Within r2SCAN+rVV10, rhombohedral ordered Hf0.75Zr0.25S2 (space group R-3m) (remark: without LO-TO splitting) is found to have a highest phonon wavenumber at q = 0 (without LO–TO splitting) of 337 cm⁻¹.

Within r2SCAN+rVV10, rhombohedral MnGe2Se4 (space group R-3m) (at a temperature of 300 K) is found to have a median group velocity v_g of the heat carriers in the direction of maximum thermal conductivity of 1.4 km/s and a median relaxation time τ of the heat carriers in the direction of maximum thermal conductivity of 7.2 ps.

hexagonal Cs3Nb2Cl9 (cesium niobium chloride) (space group P63/mmc) was studied in r2SCAN+rVV10, where its phonon band centre equals 151 cm⁻¹, its T_D derived from the average phonon frequency equals 290 K, its largest phonon DOS gap equals 42 cm⁻¹, its ZPVE equals 28.1 meV/atom and its specific heat at constant volume at 298 K equals 0.365 J/g·K.

Cu3SbS3 (space group P212121) was studied in r²SCAN (remark: without LO-TO splitting), where its highest phonon wavenumber at q = 0 (without LO–TO splitting) equals 347 cm⁻¹.

Holes in the valence band of tetragonal CuAl3P2Se2 (space group P-4m2) was studied in r2SCAN + spin-orbit coupling (remark: The undoped crystal's own electrons and holes change the coefficient by 10 μV/K or more up to 10¹⁸ per cm³ at 900 K, and the second set's often at heavier doping and lower temperature too. Those values hang on the gap, and on giving electrons and holes the same relaxation time. r2SCAN usually makes a gap too narrow. HSE06 gives these bands a gap of 1.87 eV), where its maximum PF/τ at 300 K equals 23 ×10¹⁰ W/(m K² s), its maximum PF/τ at 600 K equals 42 ×10¹⁰ W/(m K² s) and its maximum PF/τ at 900 K equals 50 ×10¹⁰ W/(m K² s).

CuV2O6 (space group P-1) was studied in PBEsol+U, where its highest longitudinal-optic (LO) polar mode frequency equals 1001 cm⁻¹.

trigonal GaGeSbSe (space group P3m1) was studied in r2SCAN+rVV10 and r2SCAN, where its stiffness coefficient c11 equals 95.6 GPa, its stiffness coefficient c12 equals 22.2 GPa, its stiffness coefficient c13 equals 15.4 GPa, its stiffness coefficient c33 equals 24.1 GPa, its stiffness coefficient c44 equals 11.1 GPa and its stiffness coefficient c14 equals -6.2 GPa.

Conduction-band electrons in HP2-SiS2 was studied in HSE06 + spin-orbit coupling, where its maximum PF/τ at 300 K equals 6.7 ×10¹⁰ W/(m K² s), its maximum PF/τ at 600 K equals 15 ×10¹⁰ W/(m K² s) and its maximum PF/τ at 900 K equals 22 ×10¹⁰ W/(m K² s).

Within r²SCAN, orthorhombic Zn2InTaN4 (zinc indium tantalum nitride) (space group Pmn21) is found to have a maximum longitudinal piezoelectric stress coefficient of 0.84 C m⁻², a maximum longitudinal piezoelectric strain coefficient of 5.6 pC/N, a highest shear-mode piezoelectric charge coefficient of 7.6 pC/N, an abs(d_h) of 0.5 pC/N, a maximum g_33 over all directions of 46.1 mV m/N and a maximum piezoelectric coupling k² for the thickness mode of 2.4 %.

Within r²SCAN, hexagonal LaSeF (space group P-6m2) is found to have a stiffness coefficient c11 of 168 GPa, a stiffness coefficient c12 of 88.2 GPa, a stiffness coefficient c13 of 33.7 GPa, a stiffness coefficient c33 of 142 GPa and a stiffness coefficient c44 of 36.6 GPa.

monoclinic CuAl2CrTi2S8 (space group Cm) (at a temperature of 600 K) was studied in r²SCAN, where its wavenumber below which vibrational modes carry 50% of the heat current equals 52 cm⁻¹ and its wavenumber below which vibrational modes carry 90% of the heat current equals 98 cm⁻¹.

scheelite-type YAsO4 (space group I41/a) (at a temperature of 600 K) was studied in r²SCAN, where its lattice thermal conductivity along the a axis within a single 100 nm grain equals 5.2 W/(m K), its phonon thermal conductivity in the b direction inside one 100 nm grain equals 5.2 W/(m K) and its lattice thermal conductivity along the c axis within a single 100 nm grain equals 3.7 W/(m K).

Within r²SCAN, hexagonal AgAuGa2O4 (silver gold gallium oxide) (space group P-6m2) (at a temperature of 600 K) is found to have a 50% thermal conductivity accumulation frequency at 100 nm grain size of 105 cm⁻¹ and a 90% thermal conductivity accumulation frequency at 100 nm grain size of 287 cm⁻¹.

Péligot's salt (KCrO3Cl) was studied in r²SCAN, where its mean force-constant self-term for K equals 30 N/m, its mean force-constant self-term for Cr equals 953 N/m, its mean force-constant self-term for Cl equals 96 N/m and its mean force-constant self-term for O equals 286 N/m.

monoclinic MgBe2Te3 (magnesium beryllium telluride) (space group Cc) (at a temperature of 600 K) was studied in r2SCAN+rVV10, where its third- to second-order force ratio F_3/F_2 in percent at classical thermal displacements equals 26, its 4ph percentage of the scattering rate of heat-carrying modes equals 20 and its percent of lattice heat conduction due to interband phonon tunneling equals 2.

Conduction-band electrons in cubic CoAsS (space group P213) was studied in r2SCAN + spin-orbit coupling (remark: The undoped crystal's own electrons and holes change the coefficient by 10 μV/K or more up to 10¹⁹ per cm³ at 900 K, and the second set's often at heavier doping and lower temperature too. Those values hang on the gap, and on giving electrons and holes the same relaxation time. r2SCAN usually makes a gap too narrow. HSE06 gives these bands a gap of 1.72 eV), where its Seebeck coefficient S at T = 600 K and doping concentration 1e+18 cm⁻³ equals -811 μV K⁻¹, its Seebeck coefficient S at T = 600 K and doping concentration 1e+19 cm⁻³ equals -614 μV K⁻¹, its Seebeck coefficient S at T = 600 K and doping concentration 1e+20 cm⁻³ equals -416 μV K⁻¹ and its Seebeck coefficient S at T = 600 K and doping concentration 1e+21 cm⁻³ equals -220 μV K⁻¹.